When Mg2RbKP2 (P4mm, No. 99) is calculated with WC, the calculated band gap is 1.54 eV.
We ran DFT-HSE06 on Ti3Zr3C4 (C2, No. 5) (on the lattice of Zr3Mo3C4) and found that its density of states within about 0.2 eV of the Fermi level is 0.416 states/eV per atom.
When TiV4W (F-43m) (+1% biaxial strain in the (001) plane) is calculated with DFT-PBEsol, the lowest optical phonon at the zone centre (negative if imaginary) is 153.5 cm⁻¹.
When BiTaNa2O6 (R3, No. 146) is calculated with DFT-r2SCAN (remark: without LO-TO splitting), the highest zone-center phonon frequency is 827 cm⁻¹.
When PtNiAl2 (I-4m2) is calculated with DFT-r2SCAN, the density of states within about 0.2 eV of the Fermi level is 0.230 states/eV per atom, the mean Fermi velocity is 8.015 10⁵ m/s, the Drude plasma energy (mean over directions) is 5.644 eV, the Drude plasma energy (in the basal plane) is 6.235 eV, the Drude plasma energy (along c) is 4.219 eV and the resistivity times mean free path, ρλ (mean over directions) is 13.52 10⁻¹⁶ Ω m².
We ran DFT-r2SCAN on Ba3STe2 (I4/mmm, No. 139) and found that its hole mass (harmonic mean over directions) is 0.433 m_e.
We ran DFT (LDA) on AlCoSi (P21/m, No. 11) (remark: doubtful: it includes the strain energy of another functional's geometry) and found that its formation energy is -0.52 eV per atom.
We ran AM05 on BeK2GeCl6 (R3, No. 146) and found that its formation energy is -1.42 eV per atom.
We ran HISS+SOC on CuPt2W (P4/mmm, No. 123) (+1.5% biaxial strain in the (100) plane, other dimensions held) and found that its calculated band gap is 0.00 eV.
When TiNaSe2 (I-4m2, No. 119) is calculated with MACE-MPA-0 (machine-learned potential), the elastic constant C11 is 57.45 GPa, the elastic constant C12 is 11.93 GPa, the elastic constant C13 is 20.28 GPa, the elastic constant C33 is 60.55 GPa and the elastic constant C44 is -1.92 GPa.
When Al5P3NSb (R3m) is calculated with SevenNet-0 (machine-learned potential), the lowest optical phonon at the zone centre (negative if imaginary) is 43.05 cm⁻¹.
We ran SOGGA on CdAgZr2 (P4/mmm, No. 123) and found that its formation energy is -0.10 eV per atom.